First-principles data

Crystal & Case & Theory & Remark & Barrier to diffuse 10 Å from its lowest-energy site [eV] \\
\hline
an extra Mo atom in porous organosilicate glass (SiCOH) with two methyl groups to three Si & charge 0, mean over cells & r2SCAN+rVV10 on r2SCAN geometries & not checked against measurements; the glass is a bond-switching model; a saddle is unconfirmed & 2.57 \\
interstitial La in phosphosilicate glass, one P to every eight Si & charge state +1, averaged over cells & r2SCAN+rVV10 on r2SCAN geometries & not checked against measurements; the glass is a bond-switching model; a lower path may be missing; a saddle is unconfirmed & 2.83 \\
interstitial Al atom in Si-rich hydrogenated amorphous silicon nitride (a-SiN:H) containing 13 at.% H & charge state +1, averaged over cells & PBEsol on r2SCAN geometries & not checked against measurements; the glass is a bond-switching model & 2.84 \\
Ru atom dissolved interstitially in amorphous Ta$_{3}$N$_{5}$ & charge state +2, averaged over cells & r2SCAN meta-GGA & not checked against measurements; a learned potential made the glass & 3.17 \\